Calculated properties

Task: estimate the PET-OMAD-S (machine-learned potential) result for Pb₃C₂Ge (space group P3m1).
Answer: elastic constant C44 13.60 GPa

Q: What does MACE-MPA-0 (machine-learned potential) give for ScGa₃O₆ (space group R3) (on the lattice of Ga3AlO6)?
A: The elastic constant C44 is 91.48 GPa, the Poisson's ratio (Hill average) is 0.347, the longitudinal speed of sound in a polycrystal is 8.049 km/s, the transverse speed of sound in a polycrystal is 3.895 km/s and the elastic Debye temperature is 612.5 K.

Experiment gives HfN (Fm-3m) a C44 of 150 GPa (rock salt), a Poisson's ratio of 0.25 (cubic) and a Debye temperature of 291 K (NaCl type, 298 K, diffraction, X-ray Debye-Waller factors).
Q: What does LDA give for B1 hafnium mononitride?
A: The elastic constant C44 is 126.0 GPa, the Poisson's ratio (Hill average) is 0.260, the longitudinal speed of sound in a polycrystal is 6.111 km/s, the transverse speed of sound in a polycrystal is 3.482 km/s and the elastic Debye temperature is 515.4 K.

Q: What does SevenNet-l3i5 (machine-learned potential) give for Pb₃SSeTe (space group P3m1)?
A: The elastic constant C44 is 32.95 GPa, the Poisson's ratio (Hill average) is 0.290, the longitudinal speed of sound in a polycrystal is 3.061 km/s, the transverse speed of sound in a polycrystal is 1.665 km/s and the elastic Debye temperature is 176.6 K.